Formula, Symmetry, System, Theory, Result
NbSe, #194, fixed NbS cell, HSE06, minimum optical phonon frequency ω_min at the Γ point (imaginary modes negative) 182.5 cm^-1
MgIr2Sn2, #164, -, r2SCAN, ρ0λ along c 19.96 10⁻¹⁶ Ω m²
Ba2SrTeS2, #8, -, HSE06, crystal density 4.448 g cm⁻³; avg. NN distance rNN 3.175 Å; a-axis lattice constant 23.87 Å; lattice constant b 4.586 Å; lattice parameter c 8.018 Å; β angle of the conventional unit cell 109.5 °
TaNb2Cr2Mo, Cmmm, +2.4% biaxial strain in the (010) plane, HSE06, calculated energy gap 0.00 eV
Mg2STe, P3m1, -, SevenNet-l3i5+D3(BJ) (machine-learned potential), ΔE relative to R3m -4.75 meV atom⁻¹
SrCaAg2, Amm2, -, PET-OMat-S (machine-learned potential), K0 31 GPa
InAl3AsSb3, Cm, at 2 GPa, PBEsol, minimum optical phonon frequency ω_min at the Γ point (imaginary modes negative) 31.33 cm^-1
BeCu2GeSe4, I-4, -, r2SCAN, highest zone-center phonon frequency of the computed cell 468.0 cm^-1
BeCdGe2As4, I-4, -, rev-vdW-DF2, hole conductivity effective mass (directional harmonic mean) 0.076 mₑ
Ba4Hf3O10, #139, at p = 8 GPa, r²SCAN+D3(BJ), static εr 25.6
Cs5CuSb2, #166, -, r2SCAN, minimum optical phonon frequency ω_min at the Γ point (imaginary modes negative) 29.83 cm^-1
NbW3CN3, #25, -, PET-OMat-S (machine-learned potential), minimum optical phonon frequency ω_min at the Γ point (imaginary modes negative) 100.0 cm^-1